Simulation summary

Compound; Case; Theory; Bader atomic charge Q(Cu) of the reacting atom in the transition-state structure [e]; Bader atomic charge Q(H) of the reacting atom in the transition-state structure [e]
α-cristobalite SiO2(101) with 4.9 single silanols per nm²; "reaction O-Cu(acac)* + HCOOH → O-Cu(O2CH)* + Hacac (co-reactant's ligand exchange; following O-H* + Cu(acac)2 → O-Cu(acac)* + Hacac; the grafted Cu is bonded to one O of the surface), 1.63 nm² cell"; r2SCAN+rVV10; 1.27; 0.65